Calculated properties

Hf1 S4 Zr1 [No. 11]
functional: r2SCAN+rVV10
directional harmonic mean hole mass ⟨1/m_h*⟩⁻¹: 0.650 m_e

Cl6 Cs2 Ga1 Li1 [No. 166]
functional: GGA-PBE
directional harmonic mean hole mass ⟨1/m_h*⟩⁻¹: 1.899 m_e

Al1 Ga3 H4 Si4 Sr4 [No. 156]
functional: DFT-LDA
remark: doubtful: the gap is so narrow that the bands may be inverted
directional harmonic mean hole mass ⟨1/m_h*⟩⁻¹: 0.606 m_e

Hf2 S4 Se2 Zr1 [No. 12]
functional: rev-vdW-DF2
directional harmonic mean hole mass ⟨1/m_h*⟩⁻¹: 0.538 m_e